Sr2BiTaO6 [Amm2], on the lattice of Ba2BiTaO6 by r2SCAN meta-GGA (remark: doubtful) => average electron effective mass 1.26 m_e
Na₅AgAs₂ [R3̄m] by r2SCAN meta-GGA => average electron effective mass 0.16 m_e
LiLa₂FeO₆ [R3̄], -3% equibiaxial strain in (112̄0) by DFT (PBEsol) (remark: not the ground state; doubtful) => average electron effective mass 1.03 m_e
ilmenite-type zinc tin trioxide [R3̄], -0.5% strain applied along the [0001] axis by DFT-LDA => average electron effective mass 0.18 m_e
15R-SiC [R3m], -1.6% uniaxial strain along [1-100] by GFN1-xTB (tight binding) => average electron effective mass 0.55 m_e [experimental value: unstrained SiC (15R, R3m): electron mass = 1 m_e]
Na₃AsSe₃ [R3c] by r2SCAN meta-GGA => average electron effective mass 0.94 m_e
Sn₂GeS₆ [P3̄m1] by r2SCAN+rVV10 => average electron effective mass 0.50 m_e
C18H12N4 [P-1], +1.5% biaxial strain in the (001) plane by non-SCC DFTB+LJ (tight binding) (remark: doubtful) => average electron effective mass 6.65 m_e
Ba4BiI5 [Immm], +2.25% shear strain between [010] and [001] by DFT (PBEsol) => average electron effective mass 0.39 m_e
ordered Si₀.₅Ge₀.₅O₂ [P2₁/c], constrained to the TiGeO₄ lattice by r2SCAN meta-GGA => average electron effective mass 0.25 m_e
cesium dibromoiodate(I) (CsIBr₂) [P6₃/mmc] by mTASK => average electron effective mass 2.32 m_e
Sr₂AuBiO₆ [C2/m] by DFT (PBEsol) (remark: doubtful) => average electron effective mass 0.68 m_e
C2N2S [Pbca], +2% biaxial strain in the (100) plane by HSE06+D3(BJ) => average electron effective mass 1.61 m_e
C₁₂H₁₀Cl₂HgN₂O₄ [P1̄] by HSE06+D3 => average electron effective mass 4.66 m_e
InBiSb₂S₃Te₃ [Pm] by r2SCAN+D3(BJ) => average electron effective mass 0.23 m_e
Ag2SiS3 [Cc], on the lattice of Ag2GeS3 by r2SCAN meta-GGA => average electron effective mass 0.23 m_e
lithium hexafluorostannate (Li₂SnF₆) [P321] by r2SCAN meta-GGA => average electron effective mass 0.78 m_e
Mg₃Cd₂HgTe₆ [Cm], -3% strain applied along the [100] axis by DFT (PBEsol) => average electron effective mass 0.10 m_e
Tl₂SnH₅F [I4mm] by DFT-LDA => average electron effective mass 0.34 m_e
LaY4LuO9 [Cm] by SCAN => average electron effective mass 1.10 m_e
AuSbO₂ [R3̄m] by HSE06 hybrid DFT => average electron effective mass 0.46 m_e
AgAuZnSiS₄ [I4̄], +1% equibiaxial strain in (001) by DFT (PBEsol) => average electron effective mass 0.15 m_e
RbKC₂O₂ [Cmcm], +1.5% strain applied along the [010] axis by HSE06 hybrid DFT => average electron effective mass 0.62 m_e
MgZn₄Se₂Te₃ [R3m] by rMS-RPBEl => average electron effective mass 0.13 m_e